Formula  Symmetry  Theory  Result
Ba<sub>2</sub>YBiO<sub>6</sub>  Pn-3  r2SCAN meta-GGA  nearest neighbours (Bi–O) 2.09 Å; nearest neighbours (Y–O) 2.22 Å; nearest neighbours (Ba–O) 2.86 Å
cuprokalininite (copper thiochromite)  -  r2SCAN meta-GGA  nearest neighbours (Cu–S) 2.25 Å; nearest neighbours (Cr–S) 2.39 Å
ZnMnSnF6  P-31c  r²SCAN+U  nearest neighbours (Zn–F) 2.04 Å; nearest neighbours (Mn–F) 2.12 Å; nearest neighbours (Sn–F) 2.42 Å
CaSnTeO<sub>6</sub>  P312  r2SCAN meta-GGA  nearest neighbours (Te–O) 1.94 Å; nearest neighbours (Sn–O) 2.07 Å; nearest neighbours (Ca–O) 2.40 Å
Mg<sub>2</sub>Ga<sub>2</sub>Se<sub>5</sub>  P-3m1  r²SCAN+rVV10  nearest neighbours (Ga–Se) 2.31 Å; nearest neighbours (Mg–Se) 2.64 Å
IrSbP  P2<sub>1</sub>/c  r2SCAN meta-GGA  nearest neighbours (Ir–P) 2.35 Å; nearest neighbours (Sb–P) 2.56 Å
Hg3CdS4  Pmn21  r²SCAN+rVV10  nearest neighbours (Cd–S) 2.53 Å; nearest neighbours (Hg–S) 2.55 Å
Ho2NiAs2  P63/mmc  r2SCAN meta-GGA  nearest neighbours (Ni–As) 2.34 Å; nearest neighbours (Ho–As) 2.87 Å